First-principles data

* BFeIr (Fdd2), neutral C interstitial (C(i)), periodic cell with 24 atoms: DFT-PBEsol DOS within ~0.4 eV of E_F 0.609 states/eV per atom, degree of spin polarisation around E_F -29.59 %, total spin moment per cell 16.35 μB, largest single-site spin moment (m_max) 2.344 μB
* OSeZn2 (I-42d): SevenNet-l3i5 (machine-learned potential) VRH shear modulus G 27.15 GPa, Young's modulus (Voigt–Reuss–Hill average) 73.61 GPa, elastic stiffness coefficient c11 105.0 GPa, elastic stiffness coefficient c12 72.13 GPa, elastic stiffness coefficient c13 76.51 GPa, elastic stiffness coefficient c33 105.7 GPa
* CdHgMgTe3 (Cm): DFT-HSE06 computed direct band gap 1.471 eV
* GdKTe4(100) (P4/nbm), thickness t = 10.1 Å: PET-OMat-S+D3(BJ) (machine-learned potential) specific surface energy 0.59 J/m^2